DFT results

Within r2SCAN meta-GGA, a Ga atom (bonded to 4 O; 3.85 Å from the defect) at an O vacancy (charge 0; the missing O was bonded to 1 In and 2 Ga; nearest metals Ga at 1.3 Å, Ga at 1.8 Å, In at 2.4 Å, Ga at 3.3 Å and Ga at 3.6 Å) in non-crystalline In-Ga oxide of metal composition In:Ga = 1:5 (remark: not checked against measurements; a learned potential made the glass; with the core hole its sign may differ) is found to have an initial-state Ga 1s binding-energy shift (relative to its element's mean in the defect-free film) of -0.13 eV and an initial-state Ga 1s binding-energy shift (relative to the same atom without the defect) of -0.01 eV.

A Ga atom (bonded to 5 O; 3.31 Å from the defect) at interstitial H (charge +1; as a hydroxyl; nearest metals Ga at 2.3 Å, Zn at 2.4 Å, Zn at 2.8 Å, Ga at 3.0 Å and Ga at 3.3 Å) in amorphous Ga-Zn oxide (Ga:Zn = 5:1) was studied in r2SCAN meta-GGA (remark: not checked against measurements; a learned potential made the glass; without the cell's charged background, about 0.2 eV higher per unit of positive charge; with the core hole its sign may differ), where its initial-state Ga 1s binding-energy shift (relative to its element's mean in the defect-free film) equals 0.17 eV and its initial-state Ga 1s binding-energy shift (relative to the same atom without the defect) equals 0.21 eV.

Within r2SCAN meta-GGA, a Ga atom (bonded to 4 O; to 5 O without the defect; 2.27 Å from the defect) at an O vacancy holding two H (charge +2; as one H on metal and a hydroxyl; the missing O was bonded to 3 Ga; nearest metals Ga at 1.9 Å, Ga at 2.3 Å, Ga at 2.5 Å, Ga at 2.7 Å and Ga at 2.9 Å) in a-Ga₂O₃ (remark: not checked against measurements; a learned potential made the glass; without the cell's charged background, about 0.2 eV higher per unit of positive charge; with the core hole its sign may differ) is found to have an initial-state Ga 1s binding-energy shift (relative to its element's mean in the defect-free film) of 0.47 eV and an initial-state Ga 1s binding-energy shift (relative to the same atom without the defect) of 0.48 eV.

Within r2SCAN meta-GGA, a Ga atom (neighbours O at 1.80, 1.91, 1.98, 2.03 and 2.09 Å; nearest metal Ga at 2.99 Å; 2.48 Å from the defect) at interstitial H (charge +1; as a hydroxyl; nearest metals Zn at 2.5 Å, Ga at 2.5 Å, Zn at 2.5 Å, Zn at 2.6 Å and Ga at 2.8 Å) in non-crystalline Ga-Zn oxide of metal composition Ga:Zn = 1:1 (remark: not checked against measurements; a learned potential made the glass; includes a lasting rearrangement of the glass; without the cell's charged background, about 0.2 eV higher per unit of positive charge; with the core hole its sign may differ) is found to have an initial-state Ga 1s binding-energy shift (relative to its element's mean in the defect-free film) of 0.35 eV and an initial-state Ga 1s binding-energy shift (relative to the same atom without the defect) of 0.45 eV.

A Ga atom (bonded to 5 O; 3.44 Å from the defect) at interstitial H (charge +1; as a hydroxyl; nearest metals Zn at 2.5 Å, In at 2.7 Å, Zn at 2.7 Å, In at 2.8 Å and Ga at 3.1 Å) in a-InGaZnO (In:Ga:Zn = 2:3:1) was studied in r2SCAN meta-GGA (remark: not checked against measurements; a learned potential made the glass; includes a lasting rearrangement of the glass; without the cell's charged background, about 0.2 eV higher per unit of positive charge; with the core hole its sign may differ), where its initial-state Ga 1s binding-energy shift (relative to its element's mean in the defect-free film) equals 0.27 eV and its initial-state Ga 1s binding-energy shift (relative to the same atom without the defect) equals 0.05 eV.

A Ga atom (bonded to 4 O and 1 H; to 4 O without the defect; 1.89 Å from the defect) at an O vacancy holding one H (charge +1; as H on metal; the missing O was bonded to 3 Ga; nearest metals Ga at 1.9 Å, Ga at 1.9 Å, Ga at 2.6 Å, In at 3.2 Å and Ga at 3.3 Å) in non-crystalline In-Ga oxide of metal composition In:Ga = 1:2 was studied in r2SCAN meta-GGA (remark: not checked against measurements; a learned potential made the glass; without the cell's charged background, about 0.2 eV higher per unit of positive charge; with the core hole its sign may differ), where its initial-state Ga 1s binding-energy shift (relative to its element's mean in the defect-free film) equals 0.02 eV and its initial-state Ga 1s binding-energy shift (relative to the same atom without the defect) equals 0.03 eV.

A Ga atom (with a share of the trapped electrons; neighbours O at 1.85, 1.85 and 2.19 Å; nearest metal Zn at 2.39 Å; 2.82 Å from the defect) at interstitial H (charge -1; as a hydroxyl; nearest metals Ga at 2.5 Å, Zn at 2.5 Å, Ga at 2.5 Å, Ga at 2.7 Å and Ga at 2.8 Å) in non-crystalline Ga-Zn oxide of metal composition Ga:Zn = 2:1 was studied in r2SCAN meta-GGA (remark: not checked against measurements; a learned potential made the glass; metals trap two of the electrons; without the cell's charged background, about 0.2 eV higher per unit of positive charge; with the core hole its sign may differ), where its initial-state Ga 1s binding-energy shift (relative to its element's mean in the defect-free film) equals 0.05 eV and its initial-state Ga 1s binding-energy shift (relative to the same atom without the defect) equals -0.10 eV.